CuCd2GaTe4 (space group I-42m)
functional: r²SCAN+rVV10
enthalpy of formation: -0.40 eV atom⁻¹

Pd4AuIn3 (space group P4/mmm)
functional: r²SCAN+rVV10
enthalpy of formation: -0.52 eV atom⁻¹

Li4Cu2Ag3 (space group P-1)
functional: r2SCAN meta-GGA
enthalpy of formation: -0.07 eV atom⁻¹

alpha-silver orthovanadate
functional: r2SCAN meta-GGA
enthalpy of formation: -1.27 eV atom⁻¹

Bi4Te3Se3 (space group R3m)
functional: r²SCAN+rVV10
enthalpy of formation: -0.37 eV atom⁻¹

YAg3 (space group I4/mmm)
functional: r2SCAN meta-GGA
enthalpy of formation: -0.21 eV atom⁻¹

CuInSnSe4 (space group I-4)
functional: r²SCAN+rVV10
enthalpy of formation: -0.48 eV atom⁻¹

Ba4Bi2O (space group I4mm)
functional: HSE06 hybrid DFT
enthalpy of formation: -1.60 eV atom⁻¹

HfPt4Zn3 (space group Pmma)
functional: r2SCAN meta-GGA
enthalpy of formation: -0.80 eV atom⁻¹

orthorhombic yttrium orthoaluminate
functional: HSE06 hybrid DFT
enthalpy of formation: -3.47 eV atom⁻¹
lab value: formation enthalpy = -1813.4 kJ/mol (perovskite, 298 K)

Ba3Mo2O7 (space group I4/mmm)
functional: PBE0
enthalpy of formation: -2.51 eV atom⁻¹

orthorhombic Sr2Ge (space group Pnma)
functional: optB86b-vdW
enthalpy of formation: -0.61 eV atom⁻¹

LiNbO3-type nickel(II) titanate
functional: r²SCAN+U
enthalpy of formation: -2.47 eV atom⁻¹
lab value: NiTiO3 (R-3): formation enthalpy = -1202.4 kJ/mol, or -2.4924 eV/atom (298 K)

ScFe2B2 (space group Cmmm)
functional: r2SCAN meta-GGA
enthalpy of formation: -0.28 eV atom⁻¹

Zn3Ti2O7 (space group Cmc21)
functional: HSE06 hybrid DFT
enthalpy of formation: -2.30 eV atom⁻¹

Ba2ScAs2 (space group Ibam)
functional: DFT (PBEsol)
enthalpy of formation: -1.12 eV atom⁻¹

RbBrO3 (rubidium bromate) (space group R3m)
functional: r2SCAN meta-GGA
enthalpy of formation: -0.68 eV atom⁻¹
lab value: formation enthalpy = -367.3 kJ/mol, or -0.7614 eV/atom

MgZn2P2 (space group P-3m1)
functional: r²SCAN+rVV10
enthalpy of formation: -0.48 eV atom⁻¹

Sb2Se (space group P-3m1)
functional: r²SCAN+D4
enthalpy of formation: -0.14 eV atom⁻¹

BaAg2SiS4 (space group I222)
functional: r2SCAN meta-GGA
enthalpy of formation: -1.07 eV atom⁻¹

CaZn3Ti4O12 (space group Im-3)
functional: r²SCAN+U
enthalpy of formation: -2.83 eV atom⁻¹

GaAl2Sb3 (space group Cc)
functional: r²SCANh
enthalpy of formation: -0.29 eV atom⁻¹

Sr3Au8Sn3 (space group Pnnm)
functional: r2SCAN meta-GGA
enthalpy of formation: -0.60 eV atom⁻¹

CaNdB12 (space group Fm-3m)
functional: r2SCAN meta-GGA
enthalpy of formation: -0.52 eV atom⁻¹

Y3Pd2In3 (space group P-62m)
functional: r2SCAN meta-GGA
enthalpy of formation: -0.82 eV atom⁻¹

strontianite (SrCO3) (space group Pnma)
functional: HSE06+D3
enthalpy of formation: -2.44 eV atom⁻¹
lab value: formation enthalpy = -291.9 kcal/mol (strontianite, 298 K)

NbIBr2Cl (space group C2/m)
functional: r²SCAN+rVV10
enthalpy of formation: -1.07 eV atom⁻¹

Ca2PdH4 (space group Pnma)
functional: HSEsol
enthalpy of formation: -0.68 eV atom⁻¹

Ca3Si9B36C (space group R3m)
functional: r2SCAN meta-GGA
enthalpy of formation: -0.27 eV atom⁻¹

BaSnF6 (barium hexafluorostannate) (space group R-3)
functional: r²SCAN+rVV10
enthalpy of formation: -3.42 eV atom⁻¹

Ta6C3N (space group R3)
functional: vdW-DF-cx
enthalpy of formation: -0.77 eV atom⁻¹

NbSi (space group Cmcm)
functional: r2SCAN meta-GGA
enthalpy of formation: -0.61 eV atom⁻¹